Simulation summary

amorphous indium-gallium oxide (3:1 In:Ga), In atom (bonded to 6 O; 3.77 Å from the defect) at an O vacancy with one H 2.3 Å away (charge -1; as H on metal; the missing O was bonded to 3 In; the metals nearest to the vacant site are In at 1.3 Å, In at 2.0 Å, In at 2.5 Å, In at 3.7 Å and In at 3.8 Å)
functional: LAK on r2SCAN geometries
remark: such values missed their lab check, which had only other elements; a learned potential made the glass; the structure isn't a minimum in HSE06; it may ionize in a larger cell; metals trap two of the electrons, and in HSE06 such forms are almost never as stable as charge +1
indium-115 quadrupolar coupling C_Q: -252 MHz

amorphous indium-zinc oxide (2:1 In:Zn), In atom (bonded to 6 O; to 5 O without the defect; 2.53 Å from the defect) at an O vacancy holding two H (charge +2; as one H on metal and a hydroxyl; the missing O was bonded to 3 In and 1 Zn; nearest metals In at 2.1 Å, In at 2.1 Å, In at 2.6 Å, Zn at 2.9 Å and In at 3.2 Å)
functional: HSE06 on r2SCAN geometries
remark: such values missed their lab check, which had only other elements; a learned potential made the glass; the sign means little, as η is near 1
indium-115 quadrupolar coupling C_Q: -226 MHz

amorphous indium-gallium oxide (2:1 In:Ga), In atom (bonded to 5 O; 3.54 Å from the defect) at interstitial H (charge +1; as a hydroxyl; nearest metals In at 2.5 Å, In at 2.5 Å, In at 2.8 Å, In at 3.0 Å and In at 3.1 Å)
functional: LAK on r2SCAN geometries
remark: such values missed their lab check, which had only other elements; a learned potential made the glass
indium-115 quadrupolar coupling C_Q: 243 MHz